Relaxed structures from a DFT study of In on Sn's site in SnO2 (P42/mnm)

They can include metastable forms, forms that only their symmetry keeps from distorting, and reference structures, such as a clean host or a free molecule. Many lattices were held, and may come from another functional. Learned potentials proposed many of the starting structures, and made any amorphous part.

A supercell with the defect (1 In, 80 O and 39 Sn atoms, net moment 1 μB), relaxed in HSE06:
120
Lattice="9.5191 -4.7596 -6.4013 -4.7596 -9.5191 6.4013 -9.5191 4.7596 -6.4013" pbc="T T T"
O 0.932 -0.933 -11.144
O 1.477 -3.322 -9.594
O -1.459 -1.475 -9.597
Sn 0.003 -0.006 -9.596
O -3.34 1.477 -9.587
O -3.839 -5.675 -8.008
O -0.91 -3.846 -8.002
O 3.837 -3.832 -7.994
Sn -2.37 -2.401 -8.005
Sn 2.385 -2.379 -8
O -3.817 -0.944 -7.998
O 0.928 -0.929 -7.997
O -5.642 0.855 -7.999
O -3.254 -8.04 -6.42
O -1.439 -6.195 -6.393
O 3.306 -6.213 -6.398
Sn -4.76 -4.766 -6.4
Sn 0.015 -4.759 -6.397
Sn 4.763 -4.754 -6.401
O -3.296 -3.311 -6.396
O 1.461 -3.295 -6.393
O 6.223 -3.302 -6.401
O -6.203 -1.469 -6.399
O -1.453 -1.467 -6.399
Sn -4.727 -0.035 -6.385
Sn 0.002 -0.005 -6.423
O -8.066 1.471 -6.423
O -3.319 1.463 -6.405
In -4.842 -9.436 -6.341
O -0.922 -8.593 -4.799
O 3.832 -8.601 -4.803
Sn 7.156 -7.153 -4.809
Sn -7.153 -7.127 -4.785
Sn -2.384 -7.142 -4.806
Sn 2.383 -7.14 -4.801
O -3.841 -5.682 -4.796
O 0.938 -5.675 -4.793
O 5.695 -5.691 -4.814
O -5.68 -3.836 -4.802
O -0.903 -3.832 -4.794
O 3.838 -3.839 -4.79
Sn -7.136 -2.381 -4.801
Sn -2.365 -2.392 -4.798
Sn 2.374 -2.37 -4.794
O -8.589 -0.923 -4.808
O -3.817 -0.927 -4.781
O 0.905 -0.903 -4.798
O -5.69 0.922 -4.818
Sn -7.158 2.399 -4.796
O -5.733 -8.547 -4.678
O -1.439 -10.987 -3.194
Sn -0.007 -9.512 -3.197
Sn 4.755 -9.517 -3.204
O -3.294 -8.059 -3.194
O 1.456 -8.06 -3.199
O 6.219 -8.072 -3.21
O -6.253 -6.177 -3.183
O -1.454 -6.219 -3.203
O 3.316 -6.228 -3.2
Sn -9.512 -4.752 -3.196
Sn -4.766 -4.76 -3.199
Sn 0 -4.769 -3.197
Sn 4.793 -4.794 -3.213
O -8.058 -3.298 -3.199
O -3.296 -3.306 -3.202
O 1.464 -3.301 -3.184
O -10.977 -1.459 -3.204
O -6.216 -1.452 -3.204
O -1.426 -1.468 -3.187
Sn -9.505 -0.007 -3.201
Sn -4.773 0.014 -3.201
O -3.322 1.473 -3.215
O 0.962 -0.962 -1.687
Sn 2.373 -11.892 -1.608
O 0.92 -10.435 -1.597
O -5.687 -8.597 -1.595
O -0.923 -8.593 -1.596
O 3.837 -8.601 -1.598
Sn -7.146 -7.14 -1.601
Sn -2.384 -7.137 -1.603
Sn 2.386 -7.145 -1.599
O -8.614 -5.682 -1.593
O -3.845 -5.687 -1.602
O 0.938 -5.678 -1.598
O -10.442 -3.826 -1.609
O -5.673 -3.825 -1.6
O -0.923 -3.845 -1.606
Sn 2.484 -2.484 -1.6
Sn -11.89 -2.355 -1.592
Sn -7.13 -2.376 -1.599
Sn -2.401 -2.391 -1.592
O -8.587 -0.924 -1.599
O -3.846 -0.919 -1.608
O -1.462 -10.971 0.01
O 3.303 -10.984 0.001
Sn -0.004 -9.513 0.001
O -3.301 -8.065 0.001
O 1.457 -8.06 0.001
O -10.995 -6.209 -0.023
O -6.239 -6.201 -0.007
O -1.458 -6.22 0
Sn -4.766 -4.768 0
Sn -0.003 -4.762 -0.004
Sn -9.531 -4.741 -0.005
O -8.062 -3.296 -0.001
O -3.314 -3.329 0.006
O -1.471 -1.513 -0.02
O -5.718 -8.566 1.537
O 0.912 -10.435 1.601
O -0.925 -8.598 1.606
Sn -7.173 -7.11 1.589
Sn -2.38 -7.144 1.601
O -8.618 -5.668 1.592
O -3.85 -5.703 1.604
O -0.91 -3.851 1.603
Sn -4.843 -9.435 3.128
O -1.459 -10.978 3.218
O -3.296 -8.087 3.213
O -6.234 -6.202 3.186
O -5.706 -8.575 4.722
